Q: What does PBE0-D3(BJ)//ωB97X-D3(BJ) give for gaseous Mo(N(CH3)2)3(CH3) (remark: a ground state's spin is unsure)?
A: The energy of the triplet relative to the singlet is -3.3 kJ/mol.

Q: What does PW6B95-D3(BJ)//ωB97X-D3(BJ) give for gaseous RuH(CH3O)Cl2(CO)2?
A: The energy of the triplet relative to the singlet is 25.5 kJ/mol.

Task: estimate the ωB97M-V//ωB97X-D3(BJ) result for gaseous RhH(PH2)Cl3 (remark: a ground state's spin is unsure; a species has a lower, rearranged form).
Answer: energy of the triplet relative to the singlet 17.1 kJ/mol

Task: estimate the r2SCAN-D4//ωB97X-D3(BJ) result for gaseous WH2(PH2)Cp.
Answer: energy of the triplet relative to the singlet 8.3 kJ/mol

Task: estimate the PW6B95-D3(BJ)//ωB97X-D3(BJ) result for gaseous CrO(NH2)(OH)Cl2 (remark: spin-contaminated; hybrids probably favor this open-shell state too much).
Answer: energy of the triplet relative to the singlet -1.5 kJ/mol

Q: What does r2SCAN-D4//ωB97X-D3(BJ) give for gaseous IrO(hfac)(CO)2 (hfac: hexafluoroacetylacetonate)?
A: The energy of the triplet relative to the singlet is 42.8 kJ/mol.